Q: What does r2SCAN+rVV10 give for Fe [Im3̄m] (nonmagnetic calculation)?
A: The crystal density is 9.21 g/cm3, the atomisation energy per atom is 3.89 eV per atom and the density of states at the Fermi energy is 2.616 per eV per atom.
Experiment gives Fe (Im-3m) a density of 7800 kg/m³ (purified) and a cohesive energy of 99.3 kcal/mol (298 K).

Q: What does r2SCAN+rVV10 give for PbVO₄H [Pc]?
A: The crystal density is 5.47 g/cm3, the E_hull (compound itself excluded from the hull) is 29 meV atom⁻¹ and the atomisation energy per atom is 5.06 eV per atom.

Task: estimate the r2SCAN meta-GGA result for NaSr₄YAlCm(BO₃)₆ [P1].
Answer: crystal density 4.76 g/cm3, E_hull (compound itself excluded from the hull) 12 meV atom⁻¹ and atomisation energy per atom 6.45 eV per atom

Task: estimate the r2SCAN+rVV10 result for Ga₂In₁₂MnMgLiAs₁₆ [C2].
Answer: crystal density 5.35 g/cm3, E_hull (compound itself excluded from the hull) 47 meV atom⁻¹, atomisation energy per atom 3.22 eV per atom and density of states at the Fermi energy 0.09 per eV per atom

Q: What does DFT (PBEsol) give for ScAl [Pm-3m]?
A: The crystal density is 3.17 g/cm3 and the density of states at the Fermi energy is 0.53 per eV per atom.

Task: estimate the r2SCAN+rVV10 result for antifluorite Be₂C.
Answer: crystal density 2.46 g/cm3, E_hull (compound itself excluded from the hull) -282 meV atom⁻¹ and atomisation energy per atom 5.45 eV per atom
Measurements on it find a density of 2.4 g/cm³ and a cohesive energy of 5.12 eV per atom (cubic, atomization energy from thermochemical data at 298 K).

Q: What does r2SCAN meta-GGA give for Ga₆Zn₃Ge₂SiAs₃P₉ [Cm]?
A: The crystal density is 4.36 g/cm3, the E_hull (compound itself excluded from the hull) is 10 meV atom⁻¹ and the atomisation energy per atom is 3.44 eV per atom.

Q: What does DFT-LDA give for Ni2Sn5 [I4/mmm]?
A: The crystal density is 8.24 g/cm3, the E_hull (compound itself excluded from the hull) is 12 meV atom⁻¹ and the density of states at the Fermi energy is 0.44 per eV per atom.

Q: What does r2SCAN meta-GGA give for Ce6TaN8 [Fm-3m]?
A: The crystal density is 7.70 g/cm3, the E_hull (compound itself excluded from the hull) is 73 meV atom⁻¹, the atomisation energy per atom is 6.25 eV per atom and the density of states at the Fermi energy is 0.97 per eV per atom.

Task: estimate the r2SCAN meta-GGA result for Ba₁₂Br₅F₁₉ [P6̄2m].
Answer: crystal density 5.28 g/cm3, E_hull (compound itself excluded from the hull) 7 meV atom⁻¹ and atomisation energy per atom 5.20 eV per atom

Task: estimate the HSE06+D3 result for Al₇TlP₈S₃₂ [P2].
Answer: crystal density 2.69 g/cm3

Task: estimate the r2SCAN meta-GGA result for Co7AlO12 [R-3].
Answer: crystal density 6.21 g/cm3, E_hull (compound itself excluded from the hull) 11 meV atom⁻¹ and atomisation energy per atom 5.10 eV per atom

Q: What does r2SCAN meta-GGA give for Al₃Be₂Mg₂Li₃S₁₀ [P2₁]?
A: The crystal density is 2.12 g/cm3, the E_hull (compound itself excluded from the hull) is 27 meV atom⁻¹ and the atomisation energy per atom is 4.24 eV per atom.

Q: What does r2SCAN meta-GGA give for Mg₅Zn₁₁O₁₆H₁₅F₁₅ [P1]?
A: The crystal density is 4.09 g/cm3, the E_hull (compound itself excluded from the hull) is 50 meV atom⁻¹ and the atomisation energy per atom is 3.94 eV per atom.

Task: estimate the r2SCAN meta-GGA result for Pt₃Pd₂ [R3̄m].
Answer: crystal density 17.53 g/cm3, E_hull (compound itself excluded from the hull) 25 meV atom⁻¹, atomisation energy per atom 5.06 eV per atom and density of states at the Fermi energy 1.68 per eV per atom

Q: What does r2SCAN meta-GGA give for PtRhCo₂ [P4/mmm]?
A: The crystal density is 13.23 g/cm3, the E_hull (compound itself excluded from the hull) is 26 meV atom⁻¹, the atomisation energy per atom is 5.19 eV per atom and the density of states at the Fermi energy is 0.72 per eV per atom.